Calculated properties

Q: What does r2SCAN-D4/SMD//B3LYP-D4 give for Ge–Si bond oxidation in GeH(GeH₃)₂-SiH₃ (SiGe model cluster) by aqueous HO₂⁻ (3 further explicit waters, etchant at 1 mol/L, an alternative to the lowest path found, multistep oxidation) (remark: this method missed its lab check; ωB97M-V's barriers for Ge and SiGe are far above those from measured etch rates)?
A: The ΔG‡(25 °C, largest rise from reactants or any earlier minimum) is 31.5 kJ/mol.

Q: What does LC-ωPBE-D3(BJ)/SMD//B3LYP-D4 give for wet-chemical oxidation of the Ge–Ge bond in the germanium model Ge(GeH₃)(OH)₂-GeH₃ with aqueous HOCl as the oxidant (3 further explicit waters, etchant at 1 mol/L, multistep oxidation) (remark: this method missed its lab check; B3LYP-D4 and ωB97M-V disagree, so the saddle may be misplaced; ωB97M-V's barriers for Ge and SiGe are far above those from measured etch rates)?
A: The ΔG‡(25 °C, largest rise from reactants or any earlier minimum) is 131.1 kJ/mol and the lg(k/s⁻¹) per bond from Eyring theory at 25 °C and c(etchant) = 1 mol/L is -10.2.

Task: estimate the PBE0-D3(BJ)/SMD//B3LYP-D4 result for low-k OSG Si-O scission by HF₂⁻(aq) with NH₄⁺(aq) (cluster model Si(CH₃)(OH)₂-OSiH₃) (3 further explicit waters, etchant at 1 mol/L, its parts already together, associative path) (remark: this method missed its lab check).
Answer: ΔG‡(25 °C, largest rise from reactants or any earlier minimum) 70.1 kJ/mol and log10 of the pseudo-first-order Eyring rate constant per bond in s⁻¹ at 25 °C and 1 mol/L preassociated etchant 0.5

Task: estimate the LC-ωPBE-D3(BJ)/SMD//B3LYP-D4 result for the aqueous cleavage of the Si-N bond of SiF3-NHSiH3 (a cluster model of silicon nitride) by NH2OH (by its O) (3 further explicit waters, etchant at 1 mol/L, associative path) (remark: this method missed its lab check; another path, with a much lower barrier, may be taken instead; ωB97M-V's Si-N barriers are far below those from measured etch rates).
Answer: ΔG‡(25 °C, largest rise from reactants or any earlier minimum) 39.5 kJ/mol and lg(k/s⁻¹) per bond from Eyring theory at 25 °C and c(etchant) = 1 mol/L 5.9

Q: What does r2SCAN-D4/SMD//B3LYP-D4 give for the wet-etch step in which aqueous F⁻ breaks the Ge-Si bond of the SiGe cluster model Ge(OH)₃-SiH₃ (3 further explicit waters, etchant at 1 mol/L, associative path) (remark: this method missed its lab check; ωB97M-V's barriers for Ge and SiGe are far above those from measured etch rates)?
A: The ΔG‡(25 °C, largest rise from reactants or any earlier minimum) is 134.5 kJ/mol and the lg(k/s⁻¹) per bond from Eyring theory at 25 °C and c(etchant) = 1 mol/L is -10.8.

Q: What does r2SCAN-D4/SMD//B3LYP-D4 give for the breaking of the silicon-silicon bond in SiH₂(OH)-SiH₂OH (a molecular model of silicon) by HF under aqueous conditions (3 further explicit waters, etchant at 1 mol/L, associative path) (remark: this method missed its lab check)?
A: The ΔG‡(25 °C, largest rise from reactants or any earlier minimum) is 74.7 kJ/mol and the lg(k/s⁻¹) per bond from Eyring theory at 25 °C and c(etchant) = 1 mol/L is -0.3.

Task: estimate the ωB97M-V/SMD//B3LYP-D4 result for Si–H bond oxidation by peracetic acid (PAA) in water for the Si(GeH₃)₂(OH)-H cluster model of SiGe (3 further explicit waters, etchant at 1 mol/L, an alternative to the lowest path found, one-step oxidation) (remark: this method missed its lab check; probably too high, as this functional overestimates saddles with a long O-O bond).
Answer: ΔG‡(25 °C, largest rise from reactants or any earlier minimum) 128.0 kJ/mol

Task: estimate the r2SCAN-D4/SMD//B3LYP-D4 result for the aqueous cleavage of the Si-H bond of Si(OH)3-H by HF2⁻ (3 further explicit waters, etchant at 1 mol/L, associative path) (remark: this method missed its lab check).
Answer: ΔG‡(25 °C, largest rise from reactants or any earlier minimum) 40.6 kJ/mol and lg(k/s⁻¹) per bond from Eyring theory at 25 °C and c(etchant) = 1 mol/L 5.7

Q: What does LC-ωPBE-D3(BJ)/SMD//B3LYP-D4 give for the Si–N bond-breaking reaction between HF₂⁻ and a cluster mimicking silicon nitride (SiH(OH)₂-NHSiH₃) under aqueous conditions (3 further explicit waters, etchant at 1 mol/L, associative path) (remark: this method missed its lab check; ωB97M-V's Si-N barriers are far below those from measured etch rates)?
A: The ΔG‡(25 °C, largest rise from reactants or any earlier minimum) is 58.3 kJ/mol and the lg(k/s⁻¹) per bond from Eyring theory at 25 °C and c(etchant) = 1 mol/L is 2.6.

Q: What does LC-ωPBE-D3(BJ)/SMD//B3LYP-D4 give for the aqueous cleavage of the B-O bond of [B(OH)F2-OSiH3]⁻ (a cluster model of borosilicate glass) by HF2⁻ (3 further explicit waters, etchant at 1 mol/L, an alternative to the lowest path found, dissociative path) (remark: this method missed its lab check; continuum solvation is poor at so high a charge)?
A: The ΔG‡(25 °C, largest rise from reactants or any earlier minimum) is 106.2 kJ/mol.

Q: What does r2SCAN-D4/SMD//B3LYP-D4 give for the aqueous cleavage of the Si-O bond of Si(C2H5)(OH)2-OSiH3 (a cluster model of a low-k film or a silane's monolayer) by H3PO4 (3 further explicit waters, etchant at 1 mol/L, associative path) (remark: this method missed its lab check)?
A: The ΔG‡(25 °C, largest rise from reactants or any earlier minimum) is 75.9 kJ/mol and the lg(k/s⁻¹) per bond from Eyring theory at 25 °C and c(etchant) = 1 mol/L is -0.5.

Q: What does PBE0-D3(BJ)/SMD//B3LYP-D4 give for the aqueous cleavage of the Si-N bond of SiF3-N(SiH3)2 (a cluster model of silicon nitride) by water (helped by ethylenediamine) (3 further explicit waters, etchant at 1 mol/L, associative path) (remark: this method missed its lab check; ωB97M-V's Si-N barriers are far below those from measured etch rates)?
A: The ΔG‡(25 °C, largest rise from reactants or any earlier minimum) is 43.7 kJ/mol and the lg(k/s⁻¹) per bond from Eyring theory at 25 °C and c(etchant) = 1 mol/L is 5.1.

Q: What does ωB97M-V/C-PCM//B3LYP-D4 give for the wet-etch step in which aqueous F⁻ breaks the Ge-Sn bond of the GeSn cluster model GeF₃-SnH₃ (3 further explicit waters, etchant at 1 mol/L, associative path) (remark: this method missed its lab check)?
A: The ΔG‡(25 °C, largest rise from reactants or any earlier minimum) is 103.0 kJ/mol and the lg(k/s⁻¹) per bond from Eyring theory at 25 °C and c(etchant) = 1 mol/L is -5.2.

Q: What does LC-ωPBE-D3(BJ)/SMD//B3LYP-D4 give for the aqueous cleavage of the Y-O bond of Y(OH)2(H2O)-OSi(OH)3 (a cluster model of a silicate of Y) by HF with H3O⁺ (3 further explicit waters, etchant at 1 mol/L, its parts already together, a path on which the metal first binds the new group) (remark: this method missed its lab check; the metal has fewer neighbors than in many solids, so may react far more easily than its film; the metal may hold too few waters; ωB97M-V's barriers on metals are below measured ones; forms with a further bridge, which can be much lower, were left out)?
A: The ΔG‡(25 °C, largest rise from reactants or any earlier minimum) is 42.5 kJ/mol and the log10 of the pseudo-first-order Eyring rate constant per bond in s⁻¹ at 25 °C and 1 mol/L preassociated etchant is 5.3.

Task: estimate the PBE0-D3(BJ)/SMD//B3LYP-D4 result for the aqueous cleavage of the Si-B bond of SiH2(OH)-BH3⁻ (a cluster model of boron-doped silicon) by OH⁻ (3 further explicit waters, etchant at 1 mol/L, direct path with no adduct) (remark: this method missed its lab check; continuum solvation is poor at so high a charge).
Answer: ΔG‡(25 °C, largest rise from reactants or any earlier minimum) 150.1 kJ/mol and lg(k/s⁻¹) per bond from Eyring theory at 25 °C and c(etchant) = 1 mol/L -13.5

Task: estimate the PBE0-D3(BJ)/SMD//B3LYP-D4 result for aqueous-phase Si–N bond breaking by H₃PO₄ in silicon nitride modeled by the Si(NH₂)F₂-NHSiH₃ cluster (3 further explicit waters, etchant at 1 mol/L, an alternative to the lowest path found, associative path) (remark: this method missed its lab check; the vibrations don't confirm a saddle; ωB97M-V's Si-N barriers are far below those from measured etch rates).
Answer: ΔG‡(25 °C, largest rise from reactants or any earlier minimum) 41.7 kJ/mol

Q: What does LC-ωPBE-D3(BJ)/SMD//B3LYP-D4 give for aqueous-phase Si–N bond breaking by H₃PO₄ in silicon nitride modeled by the Si(NH₂)(OH)₂-NH₂ cluster (3 further explicit waters, etchant at 1 mol/L, associative path) (remark: this method missed its lab check; ωB97M-V's Si-N barriers are far below those from measured etch rates)?
A: The ΔG‡(25 °C, largest rise from reactants or any earlier minimum) is 40.3 kJ/mol and the lg(k/s⁻¹) per bond from Eyring theory at 25 °C and c(etchant) = 1 mol/L is 5.7.

Task: estimate the ωB97M-V/SMD//B3LYP-D4 result for Si–N scission by H2O (aq, H₃PO₄-assisted) at corner SiF-NH of cage Si₄(NH)₆ (Si3N4 cluster model, H at other corners) (3 further explicit waters, etchant at 1 mol/L, associative path) (remark: this method missed its lab check; ωB97M-V's Si-N barriers are far below those from measured etch rates).
Answer: ΔG‡(25 °C, largest rise from reactants or any earlier minimum) 23.0 kJ/mol, lg(k/s⁻¹) per bond from Eyring theory at 25 °C and c(etchant) = 1 mol/L 8.8 and per-bond log_10(k_TST/L mol⁻¹ s⁻¹) at 25 °C in the dilute limit 8.8

Q: What does ωB97M-V/C-PCM//B3LYP-D4 give for the aqueous cleavage of the Si-Si bond of SiH(OH)-SiH2 in the ring SiH(OH)(SiH2)4 (a cluster model of amorphous silicon) by water (3 further explicit waters, in pure water, direct path with no adduct) (remark: this method missed its lab check)?
A: The ΔG‡(25 °C, largest rise from reactants or any earlier minimum) is 94.9 kJ/mol and the decadic logarithm of the Eyring–Polanyi rate per bond in s⁻¹ at 25 °C in neat water is -3.8.

Q: What does r2SCAN-D4/SMD//B3LYP-D4 give for the aqueous cleavage of the In-P bond of InCl2(H2O)-PH2 (a cluster model of InP) by water (3 further explicit waters, in pure water, hydrolysis) (remark: this method missed its lab check; the metal has fewer neighbors than in many solids, so may react far more easily than its film; the metal may hold too few waters; ωB97M-V's barriers on metals are below measured ones)?
A: The ΔG‡(25 °C, largest rise from reactants or any earlier minimum) is 62.1 kJ/mol and the decadic logarithm of the Eyring–Polanyi rate per bond in s⁻¹ at 25 °C in neat water is 1.9.

Task: estimate the LC-ωPBE-D3(BJ)/SMD//B3LYP-D4 result for aqueous-phase Si–N bond breaking by H₃PO₄ in silicon nitride modeled by the SiH(OH)₂-NHSiH₃ cluster (3 further explicit waters, etchant at 1 mol/L, an alternative to the lowest path found, associative path) (remark: this method missed its lab check; ωB97M-V's Si-N barriers are far below those from measured etch rates).
Answer: ΔG‡(25 °C, largest rise from reactants or any earlier minimum) 47.8 kJ/mol

Task: estimate the r2SCAN-D4/SMD//B3LYP-D4 result for aqueous-phase Si–N bond breaking by H₃PO₄ in silicon nitride modeled by the Si(NH₂)₃-NHSiF₃ cluster (3 further explicit waters, etchant at 1 mol/L, an alternative to the lowest path found, associative path) (remark: this method missed its lab check; ωB97M-V's Si-N barriers are far below those from measured etch rates).
Answer: ΔG‡(25 °C, largest rise from reactants or any earlier minimum) 114.5 kJ/mol

Task: estimate the ωB97M-V/C-PCM//B3LYP-D4 result for the aqueous oxidation of the Ge-Si bond of Ge(OH)2F-SiH3 (a cluster model of SiGe) by H2O2 (3 further explicit waters, etchant at 1 mol/L, multistep oxidation) (remark: this method missed its lab check; ωB97M-V's barriers for Ge and SiGe are far above those from measured etch rates).
Answer: ΔG‡(25 °C, largest rise from reactants or any earlier minimum) 97.0 kJ/mol and lg(k/s⁻¹) per bond from Eyring theory at 25 °C and c(etchant) = 1 mol/L -4.2

Task: estimate the r2SCAN-D4/SMD//B3LYP-D4 result for Si–H bond cleavage by water, assisted by aqueous H₃PO₄, in Si(SiH₃)₃-H (a cluster model of Si) (3 further explicit waters, etchant at 1 mol/L, direct path with no adduct) (remark: this method missed its lab check).
Answer: ΔG‡(25 °C, largest rise from reactants or any earlier minimum) 133.2 kJ/mol and lg(k/s⁻¹) per bond from Eyring theory at 25 °C and c(etchant) = 1 mol/L -10.5

Q: What does r2SCAN-D4/SMD//B3LYP-D4 give for the aqueous cleavage of the Si-Si bond of Si(SiH3)(OH)2-SiH3 (a cluster model of silicon) by F⁻ with NH4⁺ (3 further explicit waters, etchant at 1 mol/L, its parts already together, associative path) (remark: this method missed its lab check)?
A: The ΔG‡(25 °C, largest rise from reactants or any earlier minimum) is 45.2 kJ/mol and the log10 of the pseudo-first-order Eyring rate constant per bond in s⁻¹ at 25 °C and 1 mol/L preassociated etchant is 4.9.

Task: estimate the ωB97M-V/SMD//B3LYP-D4 result for H₃PO₄-induced Si–O bond rupture in the HSQ model compound SiH₂(OSiH₃)–OSiH₃ in aqueous media (3 further explicit waters, etchant at 1 mol/L, associative path) (remark: this method missed its lab check).
Answer: ΔG‡(25 °C, largest rise from reactants or any earlier minimum) 69.1 kJ/mol, lg(k/s⁻¹) per bond from Eyring theory at 25 °C and c(etchant) = 1 mol/L 0.7 and per-bond log_10(k_TST/L mol⁻¹ s⁻¹) at 25 °C in the dilute limit 0.7

Task: estimate the r2SCAN-D4/SMD//B3LYP-D4 result for H₃PO₄-mediated Si–O bond scission in the SiO₂ model cluster Si(OSiH₃)(OH)F-OSiH₃ in water (3 further explicit waters, etchant at 1 mol/L, associative path) (remark: this method missed its lab check).
Answer: ΔG‡(25 °C, largest rise from reactants or any earlier minimum) 51.8 kJ/mol and lg(k/s⁻¹) per bond from Eyring theory at 25 °C and c(etchant) = 1 mol/L 3.7

Q: What does ωB97M-V/SMD//B3LYP-D4 give for hydrolytic Si–N scission mediated by aqueous H₃PO₄ in a SiF₃-N(SiH₃)₂ cluster representing silicon nitride (3 further explicit waters, etchant at 1 mol/L, associative path) (remark: this method missed its lab check; a lower path may exist; ωB97M-V's Si-N barriers are far below those from measured etch rates)?
A: The ΔG‡(25 °C, largest rise from reactants or any earlier minimum) is 40.0 kJ/mol, the lg(k/s⁻¹) per bond from Eyring theory at 25 °C and c(etchant) = 1 mol/L is 5.8 and the per-bond log_10(k_TST/L mol⁻¹ s⁻¹) at 25 °C in the dilute limit is 5.8.

Q: What does LC-ωPBE-D3(BJ)/SMD//B3LYP-D4 give for the acidic hydrolysis of Si(SiH₃)₃–F (a cluster model for Si after halogen-based etching) at its Si–F bond by H₃O⁺ in water (no further explicit waters, etchant at 1 mol/L, direct path with no adduct) (remark: this method missed its lab check; with so few waters the separated reactants lie too high, so the etchant seems too reactive)?
A: The ΔG‡(25 °C, largest rise from reactants or any earlier minimum) is 188.3 kJ/mol and the lg(k/s⁻¹) per bond from Eyring theory at 25 °C and c(etchant) = 1 mol/L is -20.2.

Task: estimate the r2SCAN-D4/SMD//B3LYP-D4 result for HCl-mediated Ge–O bond cleavage of Ge(OH)₃-OH in water (3 further explicit waters, etchant at 1 mol/L, its parts already together, an alternative to the lowest path found, associative path) (remark: this method missed its lab check).
Answer: ΔG‡(25 °C, largest rise from reactants or any earlier minimum) 24.7 kJ/mol

Task: estimate the ωB97M-V/C-PCM//B3LYP-D4 result for the aqueous cleavage of the Si-O bond of Si(OH)2-O in the ring Si(OH)2O(SiH2O)4 (a cluster model of SiO2) by HF (3 further explicit waters, etchant at 1 mol/L, an alternative to the lowest path found, associative path) (remark: this method missed its lab check).
Answer: ΔG‡(25 °C, largest rise from reactants or any earlier minimum) 55.4 kJ/mol

Q: What does r2SCAN-D4/SMD//B3LYP-D4 give for the aqueous cleavage of the In-N bond of In(OH)F(H2O)-NHIn(OH)2(H2O) (a cluster model of InN) by HF2⁻ (3 further explicit waters, etchant at 1 mol/L, an alternative to the lowest path found, a path on which the metal first binds the new group) (remark: this method missed its lab check; the metal has fewer neighbors than in many solids, so may react far more easily than its film; the metal may hold too few waters; ωB97M-V's barriers on metals are below measured ones; forms with a further bridge, which can be much lower, were left out)?
A: The ΔG‡(25 °C, largest rise from reactants or any earlier minimum) is 73.9 kJ/mol.